Calculated properties

[r2SCAN meta-GGA] amorphous ternary oxide containing indium and gallium in a mole ratio of 1 to 5, O atom (bonded to 3 Ga; 2.21 Å from the defect) at an O vacancy with two H 3.9 and 4.1 Å away (charge 0; as two H on metals; the missing O was bonded to 3 Ga; the metals nearest to the vacant site are Ga at 2.1 Å, Ga at 2.1 Å, Ga at 2.8 Å, Ga at 2.9 Å and Ga at 2.9 Å) (remark: not checked against measurements; a learned potential made the glass; includes a lasting rearrangement of the glass; with the core hole its sign may differ): O 1s XPS binding energy shift (initial-state approximation) referenced to the mean of all O sites in the defect-free film = -0.32 eV, change in the atom's initial-state O 1s binding energy on introducing the defect = -1.03 eV
[r2SCAN meta-GGA] amorphous In-Zn oxide (In:Zn = 1:2), O atom (bonded to 1 In and 3 Zn; 2.99 Å from the defect) at interstitial H (charge -1; as H on metal; nearest metals Zn at 1.6 Å, In at 1.8 Å, Zn at 2.3 Å, Zn at 3.3 Å and In at 3.4 Å) (remark: not checked against measurements; a learned potential made the glass; usually not the lowest form at this charge; without the cell's charged background, about 0.2 eV higher per unit of positive charge; with the core hole its sign may differ): O 1s XPS binding energy shift (initial-state approximation) referenced to the mean of all O sites in the defect-free film = -0.14 eV, change in the atom's initial-state O 1s binding energy on introducing the defect = -0.01 eV
[r2SCAN meta-GGA] amorphous In-Ga-Zn oxide (In:Ga:Zn = 1:4:1), O atom (bonded to 1 In and 2 Ga; 3.35 Å from the defect) at an O vacancy holding one H (charge +1; as H on metal; the missing O was bonded to 3 Ga; nearest metals Ga at 1.7 Å, Ga at 1.9 Å, Ga at 2.4 Å, Ga at 3.6 Å and Ga at 3.8 Å) (remark: not checked against measurements; a learned potential made the glass; without the cell's charged background, about 0.2 eV higher per unit of positive charge; with the core hole its sign may differ): O 1s XPS binding energy shift (initial-state approximation) referenced to the mean of all O sites in the defect-free film = -0.39 eV, change in the atom's initial-state O 1s binding energy on introducing the defect = 0.10 eV
[r2SCAN meta-GGA] a-In–Ga–Zn–O with cation ratio In:Ga:Zn = 1:3:2, O atom (bonded to 2 Ga and 1 Zn; to 3 Ga and 1 Zn without the defect; 2.42 Å from the defect) at an O vacancy (charge +2; the missing O was bonded to 3 Ga and 1 Zn; nearest metals Ga at 2.1 Å, Ga at 2.3 Å, Ga at 2.3 Å, Zn at 2.4 Å and Ga at 3.0 Å) (remark: not checked against measurements; a learned potential made the glass; without the cell's charged background, about 0.2 eV higher per unit of positive charge; with the core hole its sign may differ): O 1s XPS binding energy shift (initial-state approximation) referenced to the mean of all O sites in the defect-free film = 0.27 eV, change in the atom's initial-state O 1s binding energy on introducing the defect = 0.32 eV
[r2SCAN meta-GGA] amorphous In-Ga-Zn oxide (In:Ga:Zn = 2:3:1), O atom (bonded to 2 In and 1 Ga; 3.42 Å from the defect) at interstitial H (charge -1; as H on metal; nearest metals Ga at 1.9 Å, In at 1.9 Å, Ga at 3.0 Å, Ga at 3.2 Å and Ga at 3.3 Å) (remark: not checked against measurements; a learned potential made the glass; usually not the lowest form at this charge; without the cell's charged background, about 0.2 eV higher per unit of positive charge; with the core hole its sign may differ): O 1s XPS binding energy shift (initial-state approximation) referenced to the mean of all O sites in the defect-free film = -0.17 eV, change in the atom's initial-state O 1s binding energy on introducing the defect = -0.03 eV
[r2SCAN meta-GGA] a-In–Ga–Zn–O with cation ratio In:Ga:Zn = 5:1:6, O atom (bonded to 3 In and 1 Zn; 3.26 Å from the defect) at interstitial H (charge -1; as a hydroxyl; nearest metals Zn at 2.4 Å, Zn at 2.4 Å, Zn at 2.4 Å, Ga at 2.6 Å and In at 2.7 Å) (remark: not checked against measurements; a learned potential made the glass; it may ionize in a larger cell; metals trap two of the electrons, and in HSE06 such forms are almost never as stable as charge +1; includes a lasting rearrangement of the glass; without the cell's charged background, about 0.2 eV higher per unit of positive charge; with the core hole its sign may differ): O 1s XPS binding energy shift (initial-state approximation) referenced to the mean of all O sites in the defect-free film = -0.25 eV, change in the atom's initial-state O 1s binding energy on introducing the defect = -0.09 eV
[r2SCAN meta-GGA] a-In–Ga–Zn–O with cation ratio In:Ga:Zn = 3:2:1, O atom (bonded to 1 In, 1 Ga and 1 Zn; 2.63 Å from the defect) at an O vacancy holding one H (charge +1; as H on metal; the missing O was bonded to 1 In and 2 Ga; nearest metals Ga at 1.7 Å, Ga at 2.1 Å, In at 2.5 Å, Ga at 3.0 Å and Zn at 3.6 Å) (remark: not checked against measurements; a learned potential made the glass; without the cell's charged background, about 0.2 eV higher per unit of positive charge; with the core hole its sign may differ): O 1s XPS binding energy shift (initial-state approximation) referenced to the mean of all O sites in the defect-free film = -0.37 eV, change in the atom's initial-state O 1s binding energy on introducing the defect = 0.07 eV
[r2SCAN meta-GGA] amorphous ternary oxide containing indium and gallium in a mole ratio of 2 to 1, O atom (bonded to 4 In; 2.99 Å from the defect) at an O vacancy (charge +2; the missing O was bonded to 2 In and 1 Ga; nearest metals Ga at 1.9 Å, In at 2.5 Å, In at 2.8 Å, In at 3.2 Å and In at 3.6 Å) (remark: not checked against measurements; a learned potential made the glass; includes a lasting rearrangement of the glass; without the cell's charged background, about 0.2 eV higher per unit of positive charge; with the core hole its sign may differ): O 1s XPS binding energy shift (initial-state approximation) referenced to the mean of all O sites in the defect-free film = 0.27 eV, change in the atom's initial-state O 1s binding energy on introducing the defect = -0.42 eV
[r2SCAN meta-GGA] InGaZnO4 (amorphous, low density, 5.53 g/cm³), O atom (of a hydroxyl; neighbours Ga at 1.95 Å (which has 4 O), Zn at 1.98 Å (4 O); H at 1.002 Å; 1.0 Å from the defect) at interstitial H (charge +1; as a hydroxyl; nearest metals Ga at 2.3 Å, Zn at 2.3 Å, Zn at 2.7 Å, Ga at 2.8 Å and In at 3.0 Å) (remark: not checked against measurements; a learned potential made the glass; without the cell's charged background, about 0.2 eV higher per unit of positive charge; with the core hole its sign may differ): O 1s XPS binding energy shift (initial-state approximation) referenced to the mean of all O sites in the defect-free film = 0.67 eV, change in the atom's initial-state O 1s binding energy on introducing the defect = 0.69 eV
[r2SCAN meta-GGA] amorphous ternary oxide containing gallium and zinc in a mole ratio of 1 to 5, O atom (bonded to 1 Ga and 3 Zn; 2.79 Å from the defect) at an O vacancy (charge 0; the missing O was bonded to 4 Zn; nearest metals Zn at 1.5 Å, Zn at 1.7 Å, Zn at 2.4 Å, Zn at 2.9 Å and Zn at 3.0 Å) (remark: not checked against measurements; a learned potential made the glass; includes a lasting rearrangement of the glass; with the core hole its sign may differ): O 1s XPS binding energy shift (initial-state approximation) referenced to the mean of all O sites in the defect-free film = 0.43 eV, change in the atom's initial-state O 1s binding energy on introducing the defect = 0.13 eV
[r2SCAN meta-GGA] a-In–Ga–Zn–O with cation ratio In:Ga:Zn = 4:1:1, O atom (bonded to 3 In and 1 Zn; 3.23 Å from the defect) at an O vacancy holding one H (charge -1; as H on metal; the missing O was bonded to 3 In; nearest metals In at 2.0 Å, In at 2.1 Å, In at 2.3 Å, In at 3.1 Å and In at 3.3 Å) (remark: not checked against measurements; a learned potential made the glass; metals trap two of the electrons, and in HSE06 such forms are almost never as stable as charge +1; includes a lasting rearrangement of the glass; without the cell's charged background, about 0.2 eV higher per unit of positive charge; with the core hole its sign may differ): O 1s XPS binding energy shift (initial-state approximation) referenced to the mean of all O sites in the defect-free film = 0.29 eV, change in the atom's initial-state O 1s binding energy on introducing the defect = 0.00 eV
[r2SCAN meta-GGA] a-In–Ga–Zn–O with cation ratio In:Ga:Zn = 1:1:4, O atom (bonded to 1 In and 3 Zn; 2.81 Å from the defect) at interstitial H (charge +1; as a hydroxyl; nearest metals Zn at 2.4 Å, Zn at 2.4 Å, Zn at 2.4 Å, Zn at 2.6 Å and In at 2.7 Å) (remark: not checked against measurements; a learned potential made the glass; includes a lasting rearrangement of the glass; without the cell's charged background, about 0.2 eV higher per unit of positive charge; with the core hole its sign may differ): O 1s XPS binding energy shift (initial-state approximation) referenced to the mean of all O sites in the defect-free film = -0.15 eV, change in the atom's initial-state O 1s binding energy on introducing the defect = -0.14 eV
[r2SCAN meta-GGA] a-In–Ga–Zn–O with cation ratio In:Ga:Zn = 1:3:6, O atom (bonded to 1 Ga and 2 Zn; 2.89 Å from the defect) at interstitial H (charge -1; as H on metal; nearest metals Zn at 1.6 Å, Zn at 1.7 Å, Zn at 2.9 Å, Zn at 3.1 Å and Zn at 3.2 Å) (remark: not checked against measurements; a learned potential made the glass; usually not the lowest form at this charge; includes a lasting rearrangement of the glass; without the cell's charged background, about 0.2 eV higher per unit of positive charge; with the core hole its sign may differ): O 1s XPS binding energy shift (initial-state approximation) referenced to the mean of all O sites in the defect-free film = 0.05 eV, change in the atom's initial-state O 1s binding energy on introducing the defect = 0.03 eV
[r2SCAN meta-GGA] amorphous ternary oxide containing indium and gallium in a mole ratio of 1 to 2, O atom (bonded to 1 In and 2 Ga; 3.09 Å from the defect) at interstitial H (charge -1; as H on metal; nearest metals Ga at 1.5 Å, Ga at 2.8 Å, Ga at 3.0 Å, Ga at 3.3 Å and In at 3.4 Å) (remark: not checked against measurements; a learned potential made the glass; usually not the lowest form at this charge; without the cell's charged background, about 0.2 eV higher per unit of positive charge; with the core hole its sign may differ): O 1s XPS binding energy shift (initial-state approximation) referenced to the mean of all O sites in the defect-free film = 0.12 eV, change in the atom's initial-state O 1s binding energy on introducing the defect = 0.24 eV
[r2SCAN meta-GGA] amorphous ternary oxide containing gallium and zinc in a mole ratio of 1 to 1, O atom (bonded to 2 Ga and 1 Zn; 3.23 Å from the defect) at interstitial H (charge -1; as a hydroxyl; nearest metals Zn at 2.2 Å, Zn at 2.4 Å, Ga at 2.5 Å, Ga at 3.0 Å and Ga at 3.0 Å) (remark: not checked against measurements; a learned potential made the glass; metals trap two of the electrons; includes a lasting rearrangement of the glass; without the cell's charged background, about 0.2 eV higher per unit of positive charge; with the core hole its sign may differ): O 1s XPS binding energy shift (initial-state approximation) referenced to the mean of all O sites in the defect-free film = 0.14 eV, change in the atom's initial-state O 1s binding energy on introducing the defect = 0.05 eV
[r2SCAN meta-GGA] a-In–Ga–Zn–O with cation ratio In:Ga:Zn = 2:1:3, O atom (bonded to 1 In, 1 Ga and 1 Zn; to 2 In, 1 Ga and 1 Zn without the defect; 2.39 Å from the defect) at an O vacancy holding two H (charge 0; as two H on metals; the missing O was bonded to 4 In; nearest metals In at 2.2 Å, In at 2.3 Å, In at 2.4 Å, In at 2.8 Å and Zn at 3.0 Å) (remark: not checked against measurements; a learned potential made the glass; with the core hole its sign may differ): O 1s XPS binding energy shift (initial-state approximation) referenced to the mean of all O sites in the defect-free film = -0.10 eV, change in the atom's initial-state O 1s binding energy on introducing the defect = -0.06 eV